Crystal	Space group	System	Functional	Remark	a_iso(⁹¹Zr) [MHz]
monoclinic zirconium oxide	P21/c	Ru_{Zr} defect, charge +2, spin 1, about C1 symmetry, nucleus: Zr with 7 O at 2.04 to 2.27 Å, 3.45 Å from the atom with the most spin	HSE06	hardly checked against measurements for such a metal; the ground state is unsure; the isotropic part is numerically unsure by about 3 MHz; the isotropic part lacks core polarization	-5.04